DFT results

DFT-PBEsol run on Sr2In3GaO8 (R-3m, no. 166) finished: volume = 14.4 Å3/atom
MS-B86bl run on Ta2Mn(001) slab (I4/mmm, no. 139), 4.8 Å slab finished: electronic density of states near the Fermi level (within about 0.2 eV) = 1.010 states/eV per atom, spin polarization around the Fermi energy = 9.81 %, largest on-site spin moment = 0.690 μ_B
DFT-PBEsol run on AgSnInSe3 (Cmcm, no. 63) finished: calculated band gap Eg = 0.32 eV
SG4 run on SnBiSbTe4 (P2/m), sheet, 1 layer finished: electron affinity (EA) = 4.23 eV
DFT-HSE06 run on La5PbSiO12 (C2, no. 5) finished: calculated band gap Eg = 0.00 eV
DFT-PBEsol run on NaZnSb (P4/nmm), neutral Na interstitial, under -1.5% of biaxial strain in the (001) plane, 24-atom cell finished: maximum host-atom displacement Δr_max = 0.389 angstrom
DFT-PBEsol run on CaAg2Sn (Pmmn, no. 59) finished: cell parameter a = 4.875 angstrom, length of lattice vector b = 6.583 angstrom, unit-cell parameter c = 5.285 angstrom, ρ = 7.334 g/cm³, average nearest-neighbour interatomic distance = 2.933 angstrom, minimum nearest-neighbour distance = 2.906 angstrom
DFT-PBEsol run on LaVNiP2 (I-4m2, no. 119), point defect Sr_{La}, 1 of 5 replaced finished: electronic density of states near the Fermi level (within about 0.4 eV) = 0.744 states/eV per atom, spin polarization around the Fermi energy = 7.75 %, M_tot per cell = 5.768 μ_B, largest on-site spin moment = 0.850 μ_B
N12 run on V2CrCo(110) slab (P4/mmm, no. 123), 4.1 Å slab finished: vacuum work function = 4.16 eV
DFT (LDA) run on TiSn3SSe7 (Pm), Sb substituting for Se (site 3 of 7), 1 in 14 (remark: doubtful: it includes the strain energy of another functional's geometry) finished: substitution energy = 0.99 eV
DFT-PBEsol run on Pt3Ag (I4/mmm), Cd substituting for Ag, 1 in 8 finished: substitution energy = -0.81 eV
r2SCAN+SOC run on TiNb3C3 (R3m, no. 160) finished: electronic density of states near the Fermi level (within about 0.4 eV) = 0.471 states/eV per atom
DFT-r2SCAN run on Sc7WSi16 (Cc, no. 9), distant dopant pair finished: electronic density of states near the Fermi level (within about 0.4 eV) = 0.298 states/eV per atom, pair interaction energy (negative = attractive) = 0.038 eV
r2SCAN+rVV10 run on CoPdSi (P4/nmm), (100) surface, 3.5 Å film finished: vacuum work function = 4.69 eV
DFT-PBEsol run on Sc6AgTe2(10-10) slab (P-62m, no. 189), 6.7 Å slab finished: electronic density of states near the Fermi level (within about 0.2 eV) = 1.536 states/eV per atom
DFT-HSE06 run on BaAgSb, thin (100)-oriented layer, around 7 Å in thickness, indices relative to the ordered structure's axes, outermost Ag exchanged for Cu finished: spin polarization around the Fermi energy = 44.95 %, largest on-site spin moment = 0.052 μ_B